Simulation summary

[PBEsol] orthorhombic CsBF4(010) (No. 62), film thickness 8.7 Å: electron affinity = 1.25 eV
[LDA] trigonal YBa2S3(10-10) (No. 164), film thickness 14.4 Å: density of states within about 0.2 eV of the Fermi level = 0.296 states/eV per atom
[r2SCAN] orthorhombic Al5CoSc3 (No. 38), Ni_Co, 1/4 substitution: lattice constant a = 4.246 Å, lattice constant b = 11.81 Å, lattice constant c = 6.307 Å, mean distance from the doped site to its 6 nearest neighbours = 2.431 Å, change in volume per atom = 0.027 %
[HSE06] CaMg3Ti4O12 (Pm): density = 4.053 g/cm³, mean distance to the nearest neighbour = 1.942 Å, lattice constant a = 5.141 Å, lattice constant b = 7.452 Å, lattice constant c = 5.310 Å, β of the conventional cell = 91.00 °
[PBEsol] monoclinic GaIn2Sb3(001) (No. 12), film thickness 16.8 Å: mean distance to the nearest neighbour = 2.871 Å, distance between the film's outermost nuclei = 14.54 Å, shortest distance between two atoms = 2.770 Å
[r2SCAN+SOC] tetragonal Ag4Pd5Mg (No. 123) (remark: doubtful: it includes the strain energy of another functional's geometry): energy of formation = -0.20 eV/atom
[r2SCAN+SOC] tetragonal La5P4S(110) (No. 139), film thickness 11.9 Å (remark: doubtful: it includes the strain energy of another functional's geometry): surface energy = 0.67 J/m2
[SevenNet-0 (machine-learned potential)] orthorhombic Sn4CoSc (No. 69), Rh_Co, 1/4 substitution: substitution energy = -1.18 eV
[r2SCAN+SOC] orthorhombic ordered Mg0.75Zn0.25Ga(100) (No. 71), film thickness 4.5 Å: work function = 3.44 eV
[r2SCAN] Ca2RhPt3Si4 (P-4m2): density of states within about 0.4 eV of the Fermi level = 0.384 states/eV per atom
[optB88-vdW] hexagonal Ga3RuSr2 (No. 194), V_Ru (q = 0), 36 atoms per supercell: density of states within about 0.4 eV of the Fermi level = 0.631 states/eV per atom
[PBEsol] NaLiTe (Pnma): calculated band gap = 2.33 eV
[SevenNet-0 (machine-learned potential)] orthorhombic Al6Fe5Mn(010) (No. 65), film thickness 12.1 Å: surface energy = 1.63 J/m2
[LDA] rhombohedral Pt3Te2(0001) (No. 155), film thickness 10.6 Å: work function = 5.42 eV
[PET-OMAD-S (machine-learned potential)] tetragonal AgRuSrP (No. 129), V_Ru (q = 0), pure-element reservoirs, 32-atom supercell: defect formation energy = 2.16 eV
[HISS] hexagonal CoPdGe (No. 189), V_Ge (q = 0) (next to 3 Co, 2 Ge and 6 Pd), 27 atoms per supercell (remark: not the ground state; doubtful): net spin moment of the cell = 16.61 μB